Calculated properties

compound  symmetry  system  functional  remark  result
gas-phase reaction [RhCl(CO)2]2 → 2 RhCl(CO)2  -  -  a collision-limit estimate on CCSD(T)//PBE0-D3(BJ)  not checked against measurements  log₁₀ of the upper-bound high-pressure-limit rate coefficient in s⁻¹ at 200 °C -8.8; log₁₀ of the upper-bound high-pressure-limit rate coefficient in s⁻¹ at 300 °C -3.8; log₁₀ of the upper-bound high-pressure-limit rate coefficient in s⁻¹ at 400 °C -0.2
monoclinic zirconium dioxide  No. 14  Ga atom occupying a Zr lattice site, each chemical potential set to the energy per atom of the pure element  HSE06  a hybrid suits this metal reservoir poorly; not checked against measurements  energy of formation for net charge -3 with the electron chemical potential at the VBM 19.63 eV
silver  No. 225  vacancy-trapped nitrogen, equilibrated vacancies, P_N2 = 1 bar, provided no compound phase forms  r²SCAN  not checked against measurements; a site further from the vacancy may bind it more  log10 of the equilibrium concentration of dissolved N in atoms per host atom at 100 °C -55.6; log10 of the equilibrium concentration of dissolved N in atoms per host atom at 400 °C -32.2; log10 of the equilibrium concentration of dissolved N in atoms per host atom at 800 °C -21.3
H/Si(100)-(2×1) with one H at each end of every dimer  -  reaction Si-H* + Cu(hfac)(vtms) → Si-Cu(vtms)* + Hhfac (ligand exchange on a hydrogen-ended surface; vtms = vinyltrimethylsilane), cell area 1.18 nm²  transition-state theory on rev-vdW-DF2//r²SCAN+rVV10  not checked against measurements; crowded by its periodic images; the products lie above the transition state  base-10 logarithm of the forward reaction rate constant (s⁻¹) from the adsorbed complex at 100 °C 1.7; base-10 logarithm of the forward reaction rate constant (s⁻¹) from the adsorbed complex at 200 °C 4.2; base-10 logarithm of the forward reaction rate constant (s⁻¹) from the adsorbed complex at 300 °C 5.8; base-10 logarithm of the forward reaction rate constant (s⁻¹) from the adsorbed complex at 400 °C 6.9
O vacancy near the Al2O3/As-terminated GaAs(001) interface  -  1.8 Å into the amorphous Al2O3 from interface 1, the upper As-terminated (001) face of GaAs against Al2O3, at a site bonded to 3 Al, Fermi level at the VBM of GaAs, against O2 molecules  HSE06  one site in one model; not checked against measurements  formation energy of the defect with charge q = 0 5.99 eV; formation energy of the defect with charge q = -1 7.50 eV; formation energy of the defect with charge q = -2 8.92 eV
pristine Ru(0001) slab  -  band of the scissor of CH2 bonded to C and two Ru (2 modes per cell) at the reacting site after the step Et* → CH2=CH2* + H* (earlier: Et is adsorbed alone), 1.0 nm² surface cell  r²SCAN+rVV10  not checked against measurements; the product may have lower forms  IR intensity per cell from the dynamic dipole normal to the surface 2.3 km/mol
CuAu-type In0.5Ga0.5As  -  S atom occupying an As lattice site neighboring an In vacancy, ordered alloy, ground-state structure in each charge state  DD-r²SCAN  not checked against measurements  lowest principal value of the elastic dipole tensor for q = -2, EF = E_VBM (positive = expansive) -13.8 eV; elastic dipole tensor, middle principal component, q = -2, EF at VBM, positive if the defect expands the lattice -13.5 eV; P_max(q = -2, EF = E_VBM), largest eigenvalue of the elastic dipole tensor (positive = expansion) -5.5 eV
the seventh intermediate in the aqueous cleavage of the Si-N bond of SiF2-NH in the ring SiF2NH(SiH2NH)2 (a cluster model of silicon nitride) by water (helped by H3PO4)  -  3 further explicit waters, etchant at 1 mol/L, associative path; at this point: adduct  ωB97M-V/SMD//B3LYP-D4  -  Si–N(leaving group) Wiberg bond index 0.52; IAO-derived charge of the silicon center 1.89 e; net atomic charge of the leaving N from IAO population analysis -0.96 e; bond order (Wiberg) of the new Si–O linkage 0.75
wurtzite aluminum nitride  -  Hf atom occupying an Al lattice site neighboring interstitial H, charge 0, Cs symmetry, local vibrational mode: the highest of 3, mainly a stretch of Hf-H  r²SCAN  -  vibrational frequency in the harmonic approximation 1887 cm^-1; harmonic LVM frequency ω after D-for-H substitution at the defect 1345 cm^-1
amorphous oxide with a metal composition of In:Ga:Zn = 10:1:1  -  In atom (bonded to 5 O; to 6 O without the defect; 2.60 Å from the defect) at an O vacancy holding one H (charge +1; as H on metal; the missing O was bonded to 4 In; nearest metals In at 2.0 Å, In at 2.5 Å, In at 2.6 Å, In at 3.4 Å and In at 4.2 Å)  LAK on r²SCAN geometries  such values missed their lab check, which had only other elements; a learned potential made the glass  ¹¹⁵In NQCC (C_Q) 211 MHz
pristine (111) facet of Ni  -  ordered monolayer of the alkyne C12H5F17 (R-C≡CH → RCC* + ½ H2, R = 1H,1H,2H,2H-perfluorodecyl), grafting density 2.4 molecules/nm², 1 per simulation cell  rev-vdW-DF2  -  count of tail torsion angles in the gauche state 0 per cell; mean molecule–substrate bond count 6 per molecule; average C–Ni bond length (molecule–surface) 1.98 angstrom
amorphous oxide with a metal composition of In:Ga:Zn = 1:1:2  -  O atom (bonded to 2 Ga and 1 Zn; 2.51 Å from the defect) at interstitial H (charge -1; as H on metal; nearest metals Zn at 1.7 Å, Ga at 1.7 Å, Zn at 2.6 Å, Ga at 3.2 Å and In at 3.3 Å)  r²SCAN  such values missed their lab check; a learned potential made the glass; usually not the lowest form at this charge; includes a lasting rearrangement of the glass  C_Q (e²qQ/h) of ¹⁷O 5.39 MHz; quadrupolar asymmetry parameter ηQ 0.38